Simulation summary

## anatase TiO₂:La,V (1 La and 1 V at Ti sites, 8-formula-unit cell), most stable ordering identified (Cm), optimized at zero stress
r²SCAN+rVV10 results
remark: not checked against measurements; functionals give different space groups
mean Ti–X distance (X = bonded atom): 1.933 Å
length of the shortest bond to any titanium atom: 1.749 Å
effective coordination number (ECoN) of Ti: 5.6
largest deviation of Ti from its ideal lattice site: 0.50 Å
mean La–X distance (X = bonded atom): 2.362 Å
length of the shortest bond to any lanthanum atom: 2.296 Å

## reaction HI* + O* → OH* + I* on Mo(110)
r²SCAN+rVV10//rev-vdW-DF2 results
remark: the same calculation in rev-vdW-DF2 missed its lab check
E_act vs. separately adsorbed reactants: 0.10 eV

## pristine Rh(111), surface Rh atom (bonded to 9 Rh, and to Cl and Mo of the adsorbate; 0.2 Å above the adsorbate-free surface's top heavy atom; one of 2 alike) beside the adsorbed product of the step MoCl5 → MoCl4* + Cl*, coverage = 1.01/nm2
r²SCAN on r²SCAN+rVV10 geometries results
remark: the product may have lower forms
Bader charge on Rh in the ground state: 0.04 e
Bader atomic charge q(Rh) in the core-hole final state, hole charge counted: -0.08 e

## P21/c HfO₂ with 18.8% of the cations replaced by Sb, charge-balanced by O vacancies at 4.69% site concentration, fully relaxed, single Hf₂₆Sb₆O₆₁ SQS
DFT-PBEsol results
remark: not checked against measurements
calculated E_gap (counting any defect levels): 1.80 eV

## substitutional nitrogen impurity (N_O) in an amorphous oxide of In and Ga in the atomic ratio 2:1, O site with original O–In bond lengths of 2.14, 2.16, 2.20 and 2.38 Å, EF at the CBM, referenced to ½N₂ and ½O₂
hybrid DFT (HSE06) results
remark: a learned potential made the glass; not checked against measurements, and a related check on crystals missed; one site in one model
formation energy in charge state +1: 4.99 eV
formation energy in charge state -1: 3.75 eV

## Cu [Fm-3m], free-standing 0.63 nm diameter [110] nanowire, 7 atoms per repeat
DFT (r2SCAN) results
mean change in bond length after relaxation, relative to the as-cut structure: -1.9 %
max. NW cross-sectional width (nucleus to nucleus): 4.9 Å

## W_Al substitutional defect at the (112) symmetric [11̄0]-tilt grain boundary in θ-CuAl₂, X_Al substitutional at the GB, distance to GB plane 1.1 Å, one X atom per 0.83 nm²
DFT (r2SCAN) results
remark: not checked against measurements
E_seg vs. substitutional solute in bulk CuAl₂ (E_seg < 0: segregation favored): -0.55 eV

## bare W(110), reaction MoCl5 → MoCl4* + Cl*, 1.13 nm² cell, gas at 10 Pa
transition-state theory on r²SCAN+rVV10 results
remark: this method missed its lab check on sticking probabilities; a lower, reacted state exists
Arrhenius activation energy for reaction from the adsorbed state (250 °C): 0.03 eV
log10 of the prefactor of the reaction from the adsorbed state in s⁻¹ at 250 °C: 12.5
log10[k(250 °C)/s⁻¹] for the adsorbed precursor state reacting: 12.2
common logarithm of the rate coefficient for the reverse process (per second) at 250 °C: 10.4
log10 of the site-normalised forward rate (s⁻¹) at 250 °C, reverse step neglected: 4.1